Simulation summary

isotropic Eliashberg theory in r2SCAN gives lanthanum tin selenide (La2SnSe) [P4/mmm] an isotropic Eliashberg Tc (r2SCAN) of 0.0 K. isotropic Eliashberg theory in r2SCAN predicts that tantalum diboride [R-3m] has an isotropic Eliashberg Tc (r2SCAN) of 3.3 K. isotropic Eliashberg theory in r2SCAN gives Ti3NbC4 [I4/mmm] an isotropic Eliashberg Tc (r2SCAN) of 1.0 K. isotropic Eliashberg theory in r2SCAN predicts that Ti2Ge [I4/mmm] has an isotropic Eliashberg Tc (r2SCAN) of 6.6 K. isotropic Eliashberg theory in r2SCAN predicts that Co2Be9B [R3m] has an isotropic Eliashberg Tc (r2SCAN) of 0.0 K. isotropic Eliashberg theory in r2SCAN predicts that scandium hafnium carbide (Sc2Hf4C7) [I4/mmm] has an isotropic Eliashberg Tc (r2SCAN) of 0.4 K. isotropic Eliashberg theory in r2SCAN predicts that intermetallic Ac3ThBi4 [Pm-3m] has an isotropic Eliashberg Tc (r2SCAN) of 0.0 K. isotropic Eliashberg theory in r2SCAN predicts that tantalum molybdenum sulfide (TaMo2S6) [P63/mcm] has an isotropic Eliashberg Tc (r2SCAN) of 0.9 K. isotropic Eliashberg theory in r2SCAN predicts that intermetallic MoZn2 [P63/mmc] has an isotropic Eliashberg Tc (r2SCAN) of 1.9 K. isotropic Eliashberg theory in r2SCAN predicts that intermetallic Ba4IrPt [R-3m] has an isotropic Eliashberg Tc (r2SCAN) of 0.0 K. isotropic Eliashberg theory in r2SCAN gives Ti4SiN3 [P63/mmc] an isotropic Eliashberg Tc (r2SCAN) of 6.7 K. isotropic Eliashberg theory in r2SCAN predicts that Be4Si2C5 [P-3m1] has an isotropic Eliashberg Tc (r2SCAN) of 9.3 K.